r2SCAN+rVV10 run on PbTe2 [I4/mcm] finished: volumetric mass density = 7.75 g/cm^3, E_compound − E_competing phases = 50 meV atom⁻¹, atomization energy per atom = 2.98 eV per atom, DOS at E_F = 0.05 per eV per atom
r2SCAN+rVV10 run on BaGe2P2 [P42mc] finished: volumetric mass density = 4.63 g/cm^3, E_compound − E_competing phases = -21 meV atom⁻¹, atomization energy per atom = 4.13 eV per atom [experiment: density 4.6 g/cm³ (single crystal, measured density)]
r2SCAN+U run on Ca2FeTaO6 [P21/c] finished: volumetric mass density = 5.86 g/cm^3, E_compound − E_competing phases = -22 meV atom⁻¹
r²SCAN run on MoB [I41/amd] finished: volumetric mass density = 8.61 g/cm^3, E_compound − E_competing phases = -107 meV atom⁻¹, atomization energy per atom = 6.42 eV per atom, DOS at E_F = 0.31 per eV per atom [experiment: density 8.8 g/cm³ (α)]
r²SCAN run on CuLi [Fd-3m] finished: volumetric mass density = 4.68 g/cm^3, E_compound − E_competing phases = 42 meV atom⁻¹, atomization energy per atom = 2.73 eV per atom, DOS at E_F = 0.35 per eV per atom
r2SCAN+rVV10 run on Sn3Rb2Br8 [C2/m] finished: volumetric mass density = 3.89 g/cm^3, E_compound − E_competing phases = 69 meV atom⁻¹, atomization energy per atom = 3.00 eV per atom
r²SCAN run on RbNb3O12Te2 [Pbcm] finished: volumetric mass density = 5.08 g/cm^3, E_compound − E_competing phases = -30 meV atom⁻¹, atomization energy per atom = 5.54 eV per atom
r²SCAN run on Tl2BaO2 [R-3m] finished: volumetric mass density = 8.32 g/cm^3, E_compound − E_competing phases = 17 meV atom⁻¹, atomization energy per atom = 3.89 eV per atom